Calculated properties

compound, system, method, result
oxidative addition reaction Rh(CH2CHCH2)(CO) + CH3CH2I → Rh(CH2CHCH2)(C2H5)I(CO) in the gas phase, -, ωB97X-D3(BJ), net charge on the Rh atom in reactant 1 by Hirshfeld partitioning 0.19 e; length of the carbon–iodine bond that reacts in the second reactant 2.13 Å; Mayer bond order (MBO) of the reactive C–I bond in the second reactant 1.03; Hirshfeld charge q(C) at the reaction centre of the second reactant -0.08 e
gas-phase oxidative addition RhCp + SiH2Cl2 → RhH(SiHCl2)Cp, -, ωB97X-D3(BJ), net charge on the Rh atom in reactant 1 by Hirshfeld partitioning 0.23 e; length of the silicon–hydrogen bond that reacts in the second reactant 1.47 Å; Mayer bond order (MBO) of the reactive Si–H bond in the second reactant 0.94; Hirshfeld (stockholder) charge of silicon in the second reactant 0.35 e
oxidative addition reaction RhCl(PF3)2 + H2 → RhH2Cl(PF3)2 in the gas phase, -, ωB97X-D3(BJ), net charge on the Rh atom in reactant 1 by Hirshfeld partitioning 0.13 e; length of the reacting H–H bond in the second reactant 0.76 Å; MBO(H–H) for the reacting bond in the second reactant 1.00
oxidative addition reaction RhH(CO)3 + SiH4 → RhH2(SiH3)(CO)3 in the gas phase, -, ωB97X-D3(BJ), net charge on the Rh atom in reactant 1 by Hirshfeld partitioning 0.07 e; length of the silicon–hydrogen bond that reacts in the second reactant 1.48 Å; Mayer bond order (MBO) of the reactive Si–H bond in the second reactant 0.96; Hirshfeld (stockholder) charge of silicon in the second reactant 0.29 e
gas-phase oxidative addition Rh(EtCp) + H2 → RhH2(EtCp), -, ωB97X-D3(BJ), net charge on the Rh atom in reactant 1 by Hirshfeld partitioning 0.23 e; length of the reacting H–H bond in the second reactant 0.76 Å; MBO(H–H) for the reacting bond in the second reactant 1.00
gas-phase oxidative addition Rh(Me-amd)(CO) + Si2H6 → Rh(Me-amd)(SiH3)2(CO), "Me-amd: N,N'-dimethylacetamidinate", ωB97X-D3(BJ), net charge on the Rh atom in reactant 1 by Hirshfeld partitioning 0.21 e; length of the reacting Si–Si bond in the second reactant 2.33 Å; MBO(Si–Si) for the reacting bond in the second reactant 0.95; Hirshfeld charge q(Si) at the reaction centre of the second reactant 0.2 e
gas-phase oxidative addition Rh(C2H4)(acac) + SiH2Cl2 → Rh(SiH2Cl)(C2H4)(acac)Cl, acac: acetylacetonate, ωB97X-D3(BJ), net charge on the Rh atom in reactant 1 by Hirshfeld partitioning 0.33 e; length of the silicon–chlorine bond that reacts in the second reactant 2.04 Å; Mayer bond order (MBO) of the reactive Si–Cl bond in the second reactant 1.18; Hirshfeld (stockholder) charge of silicon in the second reactant 0.35 e
gas-phase oxidative addition Rh(MeCp) + SiH2Cl2 → Rh(SiH2Cl)(MeCp)Cl, -, ωB97X-D3(BJ), net charge on the Rh atom in reactant 1 by Hirshfeld partitioning 0.23 e; length of the silicon–chlorine bond that reacts in the second reactant 2.04 Å; Mayer bond order (MBO) of the reactive Si–Cl bond in the second reactant 1.18; Hirshfeld (stockholder) charge of silicon in the second reactant 0.35 e